Relaxed structures from a DFT study of atomic Br adsorbed on Si-terminated Mo3Si(110) precovered with 11.8 O per nm²

They can include metastable forms and reference structures, such as a clean host or a free molecule. Learned potentials proposed many of the starting structures, and made any amorphous part.

A slab (BrMo48O16Si24), relaxed in rev-vdW-DF2 with the first 32 atoms held:
89
Lattice="11.9807 0 0 -3.9936 11.2955 0 0 0 22.5" pbc="T T F"
Si 5.99 0 6
Si 9.984 1.412 6
Si 1.997 2.824 6
Si 5.99 4.236 6
Si -1.997 5.648 6
Si 1.997 7.06 6
Si 5.99 8.472 6
Si -1.997 9.884 6
Mo 0.499 0.706 6.865
Mo 3.494 0.706 6.865
Mo -0.499 3.53 6.865
Mo 8.486 3.53 6.865
Mo 4.493 6.354 6.865
Mo 7.488 6.354 6.865
Mo 0.499 9.178 6.865
Mo 3.494 9.178 6.865
Mo 7.987 0.706 7.729
Mo 5.99 2.118 7.729
Mo 3.994 3.53 7.729
Mo 1.997 4.942 7.729
Mo 0 6.354 7.729
Mo -1.997 7.766 7.729
Mo 7.987 9.178 7.729
Mo 5.99 10.589 7.729
Mo 1.498 2.118 8.594
Mo 10.483 2.118 8.594
Mo 6.489 4.942 8.594
Mo 9.485 4.942 8.594
Mo 2.496 7.766 8.594
Mo 5.491 7.766 8.594
Mo -1.498 10.589 8.594
Mo 1.498 10.589 8.594
Si 0.034 4.225 9.431
Si 0.038 0.013 9.496
Si 3.952 1.446 9.46
Si 7.952 2.826 9.459
Si 4 5.66 9.461
Si 7.994 7.067 9.486
Si 0.004 8.435 9.474
Si 3.993 9.877 9.496
Mo 9.419 0.665 10.347
Mo 6.482 0.797 10.341
Mo 5.434 3.517 10.295
Mo 2.521 3.575 10.321
Mo 1.462 6.308 10.305
Mo -1.467 6.379 10.334
Mo 6.515 9.233 10.341
Mo -2.505 9.13 10.385
Mo 10.02 3.491 11.01
Mo 0.025 10.6 10.98
Mo 0.02 2.066 11.228
Mo 8.059 4.899 11.196
Mo 6.039 6.296 11.178
Mo 4.011 7.691 11.192
Mo 2.026 9.264 11.184
Mo 2.063 0.57 11.39
Mo 4.52 2.113 12.134
Mo 0.434 4.936 12.053
Mo 8.525 7.586 12.119
Mo 7.478 10.661 12.134
Mo 7.377 2.069 12.175
Mo 3.56 4.97 12.158
Mo -0.551 7.579 12.2
Mo 4.471 10.619 12.161
Si 1.91 2.936 12.727
Si 6.076 4.19 12.737
Si 1.865 7.216 12.703
Si 5.938 8.541 12.709
O 8.702 5.682 13.111
O -2.581 10.852 13.097
O 11.348 1.238 13.156
Si 9.937 2.116 13.183
O 3.417 6.839 13.195
O 6.688 7.18 13.213
O 2.61 9.997 13.189
Si 1.213 10.911 13.22
O 2.789 1.661 13.262
Si 10.047 4.743 13.276
O 8.654 1.081 13.501
O 5.746 1.165 13.546
O 4.67 3.849 13.577
O 1.956 4.36 13.57
O -0.706 5.797 13.623
O -1.888 8.396 13.572
O 6.017 9.928 13.613
Si -1.644 9.941 14.116
O -0.039 10.366 14.197
O 9.945 3.403 14.274
Br -2.488 10.119 16.131

A slab (BrMo48O16Si24), relaxed in rev-vdW-DF2 with the first 32 atoms held:
89
Lattice="11.9807 0 0 -3.9936 11.2955 0 0 0 22.5" pbc="T T F"
Si 5.99 0 6
Si 9.984 1.412 6
Si 1.997 2.824 6
Si 5.99 4.236 6
Si -1.997 5.648 6
Si 1.997 7.06 6
Si 5.99 8.472 6
Si -1.997 9.884 6
Mo 0.499 0.706 6.865
Mo 3.494 0.706 6.865
Mo -0.499 3.53 6.865
Mo 8.486 3.53 6.865
Mo 4.493 6.354 6.865
Mo 7.488 6.354 6.865
Mo 0.499 9.178 6.865
Mo 3.494 9.178 6.865
Mo 7.987 0.706 7.729
Mo 5.99 2.118 7.729
Mo 3.994 3.53 7.729
Mo 1.997 4.942 7.729
Mo 0 6.354 7.729
Mo -1.997 7.766 7.729
Mo 7.987 9.178 7.729
Mo 5.99 10.589 7.729
Mo 1.498 2.118 8.594
Mo 10.483 2.118 8.594
Mo 6.489 4.942 8.594
Mo 9.485 4.942 8.594
Mo 2.496 7.766 8.594
Mo 5.491 7.766 8.594
Mo -1.498 10.589 8.594
Mo 1.498 10.589 8.594
Si 0.047 4.232 9.448
Si 0.022 0.013 9.494
Si 3.958 1.435 9.466
Si 7.948 2.816 9.472
Si 4.005 5.643 9.46
Si 7.965 7.06 9.489
Si 0.014 8.448 9.458
Si 3.982 9.901 9.493
Mo 9.409 0.682 10.345
Mo 6.466 0.767 10.33
Mo 5.46 3.511 10.345
Mo 2.528 3.578 10.342
Mo 1.473 6.334 10.272
Mo -1.455 6.402 10.322
Mo -2.532 9.121 10.357
Mo 6.501 9.243 10.355
Mo 10.024 3.508 11.003
Mo 0.007 10.524 11.029
Mo 4.013 7.723 11.127
Mo -0.002 2.079 11.228
Mo 8.088 4.933 11.156
Mo 6.001 6.292 11.235
Mo 2.036 9.205 11.228
Mo 2.028 0.581 11.331
Mo 0.495 4.999 12.044
Mo 4.506 2.021 12.09
Mo 8.505 7.612 12.094
Mo 7.446 10.665 12.134
Mo 7.441 2.061 12.175
Mo 3.426 5.001 12.171
Mo -0.489 7.579 12.16
Mo 4.472 10.712 12.179
Si 1.862 2.887 12.735
Si 5.96 4.279 12.814
Si 2.13 7.153 12.789
Si 5.795 8.494 12.759
O 8.734 5.729 13.059
O -2.658 10.871 13.12
O 11.357 1.265 13.153
O 2.783 1.627 13.221
Si 9.965 2.167 13.233
O 6.723 7.218 13.218
Si -1.287 9.936 13.221
O 2.609 10.043 13.176
Si 10.076 4.787 13.252
Si 1.225 10.951 13.269
O 4.522 3.81 13.497
O -1.877 8.402 13.52
O 8.711 1.106 13.553
O 5.744 1.208 13.553
O 7.202 3.575 13.568
O 1.891 4.291 13.6
O -0.676 5.868 13.563
O 5.977 9.91 13.601
O -0.033 10.4 14.249
O 10.058 3.473 14.286
Br 2.115 7.334 15.029

A slab (BrMo48O16Si24), relaxed in rev-vdW-DF2 with the first 32 atoms held:
89
Lattice="11.9807 0 0 -3.9936 11.2955 0 0 0 22.5" pbc="T T F"
Si 5.99 0 6
Si 9.984 1.412 6
Si 1.997 2.824 6
Si 5.99 4.236 6
Si -1.997 5.648 6
Si 1.997 7.06 6
Si 5.99 8.472 6
Si -1.997 9.884 6
Mo 0.499 0.706 6.865
Mo 3.494 0.706 6.865
Mo -0.499 3.53 6.865
Mo 8.486 3.53 6.865
Mo 4.493 6.354 6.865
Mo 7.488 6.354 6.865
Mo 0.499 9.178 6.865
Mo 3.494 9.178 6.865
Mo 7.987 0.706 7.729
Mo 5.99 2.118 7.729
Mo 3.994 3.53 7.729
Mo 1.997 4.942 7.729
Mo 0 6.354 7.729
Mo -1.997 7.766 7.729
Mo 7.987 9.178 7.729
Mo 5.99 10.589 7.729
Mo 1.498 2.118 8.594
Mo 10.483 2.118 8.594
Mo 6.489 4.942 8.594
Mo 9.485 4.942 8.594
Mo 2.496 7.766 8.594
Mo 5.491 7.766 8.594
Mo -1.498 10.589 8.594
Mo 1.498 10.589 8.594
Si 7.948 2.833 9.448
Si 0.038 4.233 9.42
Si 3.986 5.676 9.442
Si 0.013 8.43 9.439
Si 0.025 0.033 9.491
Si 3.957 1.435 9.472
Si 7.993 7.048 9.472
Si 4.008 9.878 9.456
Mo 9.414 0.657 10.337
Mo 6.489 0.795 10.322
Mo 5.441 3.54 10.279
Mo 2.519 3.582 10.334
Mo -2.559 9.141 10.342
Mo 6.527 9.24 10.33
Mo 1.449 6.307 10.424
Mo -1.463 6.402 10.352
Mo 9.973 3.486 11.014
Mo -0.046 10.531 11.022
Mo 2.068 9.285 11.105
Mo -0.024 2.102 11.242
Mo 8.023 4.888 11.222
Mo 6.054 6.316 11.189
Mo 4.04 7.736 11.152
Mo 2.016 0.658 11.38
Mo 4.561 2.084 12.037
Mo 0.257 4.784 12.065
Mo 3.61 5.024 12.115
Mo 8.578 7.636 12.116
Mo -0.517 7.92 12.061
Mo 4.428 10.587 12.118
Mo 7.472 10.666 12.134
Mo 7.268 2.071 12.174
Si 1.908 7.17 12.734
Si 5.947 8.566 12.694
Si 1.996 3.061 12.786
Si 5.939 4.242 12.843
O 11.259 1.24 13.131
O 8.761 5.691 13.13
O 2.565 9.968 13.145
O 2.823 1.702 13.196
Si 9.8 2.025 13.17
O 3.478 6.898 13.158
O 6.711 7.198 13.16
O -2.68 10.963 13.173
Si -1.338 10.009 13.318
Si 1.199 10.917 13.253
Si 9.959 4.588 13.356
O 8.53 0.981 13.467
O 5.734 1.175 13.533
O -1.929 8.458 13.558
O 6.017 9.944 13.602
O 2.361 4.408 13.671
O 0.732 7.667 13.707
O -0.573 5.249 13.765
O 9.688 3.246 14.309
O -0.065 10.49 14.288
Br 6.195 4.493 15.059

A slab (BrMo48O16Si24), relaxed in rev-vdW-DF2 with the first 32 atoms held:
89
Lattice="11.9807 0 0 -3.9936 11.2955 0 0 0 22.5" pbc="T T F"
Si 5.99 0 6
Si 9.984 1.412 6
Si 1.997 2.824 6
Si 5.99 4.236 6
Si -1.997 5.648 6
Si 1.997 7.06 6
Si 5.99 8.472 6
Si -1.997 9.884 6
Mo 0.499 0.706 6.865
Mo 3.494 0.706 6.865
Mo -0.499 3.53 6.865
Mo 8.486 3.53 6.865
Mo 4.493 6.354 6.865
Mo 7.488 6.354 6.865
Mo 0.499 9.178 6.865
Mo 3.494 9.178 6.865
Mo 7.987 0.706 7.729
Mo 5.99 2.118 7.729
Mo 3.994 3.53 7.729
Mo 1.997 4.942 7.729
Mo 0 6.354 7.729
Mo -1.997 7.766 7.729
Mo 7.987 9.178 7.729
Mo 5.99 10.589 7.729
Mo 1.498 2.118 8.594
Mo 10.483 2.118 8.594
Mo 6.489 4.942 8.594
Mo 9.485 4.942 8.594
Mo 2.496 7.766 8.594
Mo 5.491 7.766 8.594
Mo -1.498 10.589 8.594
Mo 1.498 10.589 8.594
Si 0.025 4.225 9.428
Si 0.013 0.004 9.461
Si 3.973 1.427 9.462
Si 7.951 2.825 9.453
Si 4.007 5.666 9.458
Si 8.007 7.095 9.495
Si 0.008 8.437 9.474
Si 3.999 9.873 9.489
Mo 9.426 0.669 10.333
Mo 6.485 0.778 10.333
Mo 5.434 3.514 10.301
Mo 2.519 3.595 10.312
Mo 1.458 6.298 10.31
Mo -1.474 6.368 10.331
Mo 6.508 9.222 10.348
Mo -2.476 9.165 10.553
Mo 10.002 3.496 11.018
Mo 0.087 10.576 11.011
Mo 2.038 0.781 11.119
Mo 0 2.076 11.208
Mo 8.049 4.895 11.186
Mo 6.04 6.274 11.197
Mo 4.026 7.675 11.197
Mo 2.057 9.251 11.19
Mo 4.491 2.07 12.115
Mo 0.441 4.913 12.06
Mo 7.385 10.698 12.128
Mo 7.362 2.064 12.171
Mo 3.554 4.94 12.169
Mo 8.511 7.514 12.176
Mo 4.481 10.61 12.163
Mo -0.522 7.415 12.255
O -1.674 10.333 12.254
Si 1.885 2.892 12.724
Si 1.893 7.196 12.705
Si 5.933 8.52 12.72
Si 6.059 4.169 12.758
O 11.302 1.226 13.142
O 8.676 5.635 13.148
O 2.704 1.544 13.185
Si 9.891 2.111 13.189
O 3.438 6.808 13.206
O 2.683 10.004 13.185
Si 1.298 10.929 13.222
Si 10.018 4.689 13.292
O 6.675 7.169 13.262
O 8.625 1.064 13.508
O 5.782 1.193 13.547
O 4.637 3.784 13.567
O 1.946 4.304 13.582
O -0.722 5.724 13.647
O 5.97 9.917 13.617
O -1.788 8.287 13.707
Si -1.41 9.865 13.868
O 9.917 3.366 14.311
O 0.115 10.329 14.275
Br -2.937 10.743 15.181

A slab (BrMo48O16Si24), relaxed in rev-vdW-DF2 with the first 32 atoms held:
89
Lattice="11.9807 0 0 -3.9936 11.2955 0 0 0 22.5" pbc="T T F"
Si 5.99 0 6
Si 9.984 1.412 6
Si 1.997 2.824 6
Si 5.99 4.236 6
Si -1.997 5.648 6
Si 1.997 7.06 6
Si 5.99 8.472 6
Si -1.997 9.884 6
Mo 0.499 0.706 6.865
Mo 3.494 0.706 6.865
Mo -0.499 3.53 6.865
Mo 8.486 3.53 6.865
Mo 4.493 6.354 6.865
Mo 7.488 6.354 6.865
Mo 0.499 9.178 6.865
Mo 3.494 9.178 6.865
Mo 7.987 0.706 7.729
Mo 5.99 2.118 7.729
Mo 3.994 3.53 7.729
Mo 1.997 4.942 7.729
Mo 0 6.354 7.729
Mo -1.997 7.766 7.729
Mo 7.987 9.178 7.729
Mo 5.99 10.589 7.729
Mo 1.498 2.118 8.594
Mo 10.483 2.118 8.594
Mo 6.489 4.942 8.594
Mo 9.485 4.942 8.594
Mo 2.496 7.766 8.594
Mo 5.491 7.766 8.594
Mo -1.498 10.589 8.594
Mo 1.498 10.589 8.594
Si 0.043 4.227 9.421
Si 0.028 0.024 9.495
Si 3.953 1.434 9.478
Si 7.946 2.815 9.461
Si 3.999 5.66 9.46
Si 7.98 7.059 9.481
Si 0.012 8.441 9.469
Si 3.991 9.89 9.501
Mo 6.462 0.797 10.349
Mo 5.432 3.517 10.298
Mo 2.519 3.575 10.324
Mo 1.458 6.308 10.303
Mo -1.475 6.395 10.332
Mo 6.512 9.245 10.34
Mo 9.414 0.679 10.353
Mo -2.523 9.124 10.37
Mo 10.036 3.538 10.961
Mo -0.026 10.555 11.027
Mo 8.072 4.893 11.19
Mo 6.03 6.299 11.179
Mo 4.005 7.699 11.189
Mo 2.031 9.26 11.193
Mo -0.053 2.107 11.251
Mo 2.003 0.631 11.356
Mo 4.517 2.117 12.133
Mo 0.426 4.941 12.06
Mo 8.51 7.599 12.112
Mo 7.451 10.687 12.134
Mo 7.396 2.092 12.161
Mo 3.558 4.976 12.157
Mo -0.566 7.561 12.223
Mo 4.438 10.632 12.157
Si 1.889 2.96 12.732
Si 6.08 4.195 12.736
Si 1.858 7.206 12.701
Si 5.923 8.559 12.699
O 11.221 1.329 13.107
O 8.681 5.703 13.105
O 2.778 1.686 13.243
Si 9.999 4.716 13.229
O 3.412 6.842 13.193
O 6.677 7.2 13.206
Si -1.329 9.96 13.232
O 2.586 10.008 13.193
O -2.685 10.931 13.153
Si 1.215 10.953 13.262
O 8.601 1.103 13.507
O 5.748 1.2 13.57
O 4.668 3.846 13.566
O 1.968 4.38 13.581
O -0.75 5.776 13.602
O -1.939 8.442 13.575
O 5.995 9.945 13.607
Si 9.991 1.782 14.114
O -0.054 10.415 14.24
O 9.866 3.427 14.271
Br 10.379 0.998 16.122

A slab (Mo48O16Si24), relaxed in rev-vdW-DF2 with the first 32 atoms held:
88
Lattice="11.9807 0 0 -3.9936 11.2955 0 0 0 22.5" pbc="T T F"
Si 5.99 0 6
Si 9.984 1.412 6
Si 1.997 2.824 6
Si 5.99 4.236 6
Si -1.997 5.648 6
Si 1.997 7.06 6
Si 5.99 8.472 6
Si -1.997 9.884 6
Mo 0.499 0.706 6.865
Mo 3.494 0.706 6.865
Mo -0.499 3.53 6.865
Mo 8.486 3.53 6.865
Mo 4.493 6.354 6.865
Mo 7.488 6.354 6.865
Mo 0.499 9.178 6.865
Mo 3.494 9.178 6.865
Mo 7.987 0.706 7.729
Mo 5.99 2.118 7.729
Mo 3.994 3.53 7.729
Mo 1.997 4.942 7.729
Mo 0 6.354 7.729
Mo -1.997 7.766 7.729
Mo 7.987 9.178 7.729
Mo 5.99 10.589 7.729
Mo 1.498 2.118 8.594
Mo 10.483 2.118 8.594
Mo 6.489 4.942 8.594
Mo 9.485 4.942 8.594
Mo 2.496 7.766 8.594
Mo 5.491 7.766 8.594
Mo -1.498 10.589 8.594
Mo 1.498 10.589 8.594
Si 0.04 4.222 9.431
Si 0.024 0.014 9.494
Si 3.955 1.437 9.468
Si 7.95 2.817 9.473
Si 3.999 5.642 9.458
Si 7.968 7.057 9.49
Si 0.014 8.445 9.453
Si 3.983 9.899 9.485
Mo 9.41 0.679 10.345
Mo 6.466 0.767 10.329
Mo 5.453 3.512 10.347
Mo 1.465 6.319 10.26
Mo -1.448 6.399 10.331
Mo 6.509 9.243 10.35
Mo 2.523 3.585 10.354
Mo -2.525 9.115 10.361
Mo 10.025 3.509 11.007
Mo 0.007 10.525 11.029
Mo 4.015 7.719 11.124
Mo -0.001 2.081 11.23
Mo 8.086 4.931 11.156
Mo 5.997 6.293 11.237
Mo 2.033 9.215 11.216
Mo 2.027 0.583 11.338
Mo 0.466 4.965 12.047
Mo 4.503 2.027 12.097
Mo 8.51 7.611 12.093
Mo 7.451 10.662 12.134
Mo 7.436 2.057 12.177
Mo 3.414 5.005 12.203
Mo -0.485 7.563 12.194
Mo 4.469 10.7 12.178
Si 1.863 2.885 12.747
Si 2.047 7.108 12.677
Si 5.811 8.501 12.748
Si 5.954 4.275 12.815
O 8.724 5.726 13.063
O -2.658 10.87 13.125
O 11.353 1.26 13.153
O 2.784 1.621 13.226
Si 9.958 2.153 13.23
O 6.72 7.217 13.218
Si -1.29 9.929 13.225
O 2.607 10.023 13.188
Si 10.054 4.774 13.264
Si 1.228 10.94 13.268
O 5.746 1.198 13.548
O 4.524 3.812 13.52
O -1.884 8.401 13.539
O 8.704 1.093 13.551
O 7.201 3.574 13.566
O 1.878 4.28 13.624
O -0.689 5.845 13.577
O 5.986 9.913 13.6
O -0.031 10.393 14.248
O 10.038 3.455 14.29
